1. delafossite CuScO<sub>2</sub> [R-3m, rhombohedral]: HSE06 with independent particles, at long wavelengths long-wave birefringence by independent particles on HSE06's bands 0.152, long-wave refractive index by independent particles on HSE06's bands 2.09